[r2SCAN+rVV10] Y4SbTeSe2 (No. 10): worst-axis ρ0λ = 28.5 ×10⁻¹⁶ Ω m²
[r2SCAN] WC-type MoN (No. 187): worst-axis ρ0λ = 6.10 ×10⁻¹⁶ Ω m²
[r2SCAN] Sr3Zn4 (Immm): worst-axis ρ0λ = 20.5 ×10⁻¹⁶ Ω m²
[r2SCAN+rVV10] Pd3AuTe8 (No. 12): worst-axis ρ0λ = 14.8 ×10⁻¹⁶ Ω m²
[r2SCAN] Ag5S (No. 65): worst-axis ρ0λ = 25.4 ×10⁻¹⁶ Ω m²
[r2SCAN] Ca2CuHfSe5 (No. 36): worst-axis ρ0λ = 468 ×10⁻¹⁶ Ω m²
[r2SCAN] Na3CeV2Se6 (C2/m): worst-axis ρ0λ = 386 ×10⁻¹⁶ Ω m², degree of spin polarization of the current = 100 %
[r2SCAN] La5Si2B8 (P4/mbm): worst-axis ρ0λ = 150 ×10⁻¹⁶ Ω m²
[r2SCAN] Sc2Mn3Co (No. 63): worst-axis ρ0λ = 26.3 ×10⁻¹⁶ Ω m², degree of spin polarization of the current = 12 %
[r2SCAN] Mn2Ni3Ga (No. 164): worst-axis ρ0λ = 11.2 ×10⁻¹⁶ Ω m², degree of spin polarization of the current = 68 %
[r2SCAN] WCoB (No. 11): worst-axis ρ0λ = 40.4 ×10⁻¹⁶ Ω m²
[r2SCAN+U+rVV10] Rb2NaNiBr6 (R-3m): worst-axis ρ0λ = 256 ×10⁻¹⁶ Ω m²
[r2SCAN] Sr2Mg7 (No. 166): worst-axis ρ0λ = 22.3 ×10⁻¹⁶ Ω m²
[r2SCAN+rVV10] CaLaTeSe (R3m): worst-axis ρ0λ = 28.7 ×10⁻¹⁶ Ω m²
[r2SCAN] Mg2Ir2In (No. 127): worst-axis ρ0λ = 59.1 ×10⁻¹⁶ Ω m²
[r2SCAN+rVV10] In7GaBi4 (No. 12): worst-axis ρ0λ = 29.5 ×10⁻¹⁶ Ω m²
[r2SCAN] Sc4SiN3 (No. 194): worst-axis ρ0λ = 108 ×10⁻¹⁶ Ω m²
[r2SCAN] Sc2Pt4GaSn (No. 38): worst-axis ρ0λ = 38.7 ×10⁻¹⁶ Ω m²
[r2SCAN] Y3AgAl3Ge2 (No. 189): worst-axis ρ0λ = 32.6 ×10⁻¹⁶ Ω m²
[r2SCAN] YNiCu2Ga4 (R-3m): worst-axis ρ0λ = 21.5 ×10⁻¹⁶ Ω m²
[r2SCAN] Gd2B3C2 (No. 65): worst-axis ρ0λ = 24.6 ×10⁻¹⁶ Ω m²
[r2SCAN] Ni12RhGe3 (No. 123): worst-axis ρ0λ = 24.3 ×10⁻¹⁶ Ω m², degree of spin polarization of the current = 27 %
[r2SCAN] Pt5AlP (No. 123): worst-axis ρ0λ = 47.0 ×10⁻¹⁶ Ω m²
[r2SCAN+rVV10] BaNbS4 (No. 15): worst-axis ρ0λ = 288 ×10⁻¹⁶ Ω m²